Computed values

MnZn6 (Cmmm) / DFT-r2SCAN / net magnetic moment: 0.4 μB per atom
CoGeLa (P4/nmm, tetragonal), AFM, alternating (001) planes / DFT-HSE06 / net magnetic moment: 0.0 μB per atom
MnRh2Cd4 (P4/mmm), on the lattice of MnRh2Ga4 / DFT (LDA) / net magnetic moment: 0.0 μB per atom
CoPd5 (C2/m) / MS2 / net magnetic moment: 0.7 μB per atom
Rh3CoCu6Al2 (Cm) / DFT-HSE06 / net magnetic moment: 0.2 μB per atom
Fe₃Pd₄ (C2/m, monoclinic) / DFT-HSE06 / net magnetic moment: 1.6 μB per atom
Ac₂FeNaSe₆ (Fm3̄m, cubic) / DFT-HSE06 / net magnetic moment: 0.3 μB per atom
rutile F₂Mn (P4₂/mnm, tetragonal) / DFT-PBEsol / net magnetic moment: 0.0 μB per atom
Sc3CoPt2 (P4/mmm), at 8 GPa / r²SCAN-L (remark: doubtful) / net magnetic moment: 0.1 μB per atom
LuNOV (P4/mmm, tetragonal), under biaxial strain of +4.5% in the (001) plane, other dimensions fixed / DFT-r2SCAN / net magnetic moment: 0.0 μB per atom
2H-CrCuO₂, +1.5% biaxial strain parallel to (0001) / DFT (LDA) / net magnetic moment: 0.8 μB per atom
Fe₃Ta₂V (R3̄m, rhombohedral), +1.5% biaxial strain parallel to (0001) / DFT-r2SCAN (remark: doubtful) / net magnetic moment: 0.9 μB per atom
Al₇Co₂Mn₂ (C2/m, monoclinic), -2% biaxial strain parallel to (001) / DFT-PBEsol (remark: doubtful: this method may have relaxed the cell to another structure than the given one) / net magnetic moment: 0.0 μB per atom
AlB2-type B₂Cr, +2% biaxial strain parallel to (0001) / BLYP+SOC / net magnetic moment: 0.2 μB per atom
Al₂Fe₄Pt (R3̄m, rhombohedral), at 2 gigapascals / MS-B86bl / net magnetic moment: 1.3 μB per atom
CuFeRbTe₂ (I4̄m2, tetragonal) / DFT-HSE06 (remark: not the ground state) / net magnetic moment: 0.8 μB per atom
MoCo2 (I41/amd), on the lattice of TaCo2 / DFT-r2SCAN / net magnetic moment: 0.8 μB per atom
GdHfN2 (R-3m) / DFT-r2SCAN / net magnetic moment: 1.8 μB per atom
HfZrFe4 (P-3m1) / HISS / net magnetic moment: 1.3 μB per atom
Co3Pd4Ni (Pmm2), +0.5% uniaxial strain along [010] / HSE12s / net magnetic moment: 1.2 μB per atom
ZrIrCo4 (F-43m), +1.5% uniaxial strain along [001] / BLYP / net magnetic moment: 1.0 μB per atom
Cr₂HgO₄ (I4₁/amd, tetragonal), under biaxial strain of -3% in the (100) plane, other dimensions fixed / DFT (LDA) / net magnetic moment: 0.0 μB per atom
STe₇V₂W₂ (P3m1, trigonal), under biaxial strain of +2% in the (0001) plane, other dimensions fixed / DFT-HSE06 / net magnetic moment: 0.2 μB per atom
VWO4 (Pmn21) / DFT-HSE06 / net magnetic moment: 0.3 μB per atom